Simulation summary

formula & space group & system & functional & harmonic average of the effective mass of holes over crystal directions [mₑ] & Hill shear modulus [GPa] & Hill Young's modulus E$_{H}$ [GPa] & elastic stiffness constant C$_{11}$ [GPa] & elastic stiffness constant C$_{12}$ [GPa] \\
\hline
ordered In$_{0.5}$Al$_{0.5}$N & R3m, No. 160 & +3% biaxial strain parallel to (0001) & DFT-PBEsol & 0.308 & 73.02 & 185.5 & 240.1 & 74.76 \\